DFT results

β-Si3N4(0001) with 6.0 NH2 and 6.0 NH per nm², band of the antisymmetric C-H stretch of CH2 bonded to C and Ru (2 modes per cell) at the reacting site after the step Ru(dmbd)(CO)3 → Ru(dmbd)(CO)2* + CO (dmbd = 2,3-dimethylbutadiene), 1.5 nm² cell / DFT-PBEsol (remark: not checked against measurements; the product may have lower forms) / out-of-plane IR intensity per cell: 2.3 km/mol
SiO2(101) (α-cristobalite, 4.9 single silanols/nm²), band of the wag of NH2 bonded to Hf (one mode per cell) at the reacting site after the step O-HfI3* + NH3 → O-HfI2(NH2)* + HI (earlier: HfI4 binds at O-H and loses I as HI), 1.6 nm² cell / rev-vdW-DF2 (remark: not checked against measurements; the product may have lower forms; less sure, as it couples to atoms that were held) / out-of-plane IR intensity per cell: 28 km/mol
amorphous InGaZnO4 with 6.9 OH per nm², band of the antisymmetric Sn-C stretch of CH3 bonded to Sn (one mode per cell) at the reacting site after the step O-SnMe3* + H2O → O-SnMe2(OH)* + CH4 (earlier: SnMe4 binds at O-H and loses Me as CH4), 1.2 nm² cell / DFT-PBEsol (remark: not checked against measurements; one small patch, and a learned potential made the glass; another conformer than in r2SCAN+rVV10; the product may have lower forms; rough, from few k-points) / infrared band strength per cell, summed over the two in-plane axes: 60 km/mol
otherwise H-terminated Si(001)-2×1, band of the Si-Ge stretch of GeH3 bonded to Si (mixed with the motion of the slab's own bonds; one mode per cell) at the reacting site after the step Ge2H6(g) → GeH3* + GeH3* (at the two atoms of one dimer (bare Si and bare Sn)), 2.4 nm² cell / rev-vdW-DF2 (remark: not checked against measurements; the product may have lower forms; less sure, as it couples to atoms that were held) / out-of-plane IR intensity per cell: 0.0 km/mol